Simulation summary

A (110)-oriented surface of Hf<sub>2</sub>Ge (space group I4/mcm, #140) was studied in GGA-PBEsol, where its surface energy γ equals 2.56 J/m2.
A (116)-oriented surface of CaPd<sub>2</sub>Ag (space group I4/mmm, #139) was studied in r²SCAN, where its surface energy γ equals 1.03 J/m2.
Within r²SCAN, a (021)-oriented surface of Ir<sub>32</sub>In<sub>15</sub>AlB<sub>32</sub> (space group C2/m, #12) is found to have a surface energy γ of 1.65 J/m2.
Within r²SCAN, a (20-1)-oriented surface of Mn<sub>5</sub>Ga<sub>6</sub> (space group C2/m, #12) is found to have a surface energy γ of 1.20 J/m2.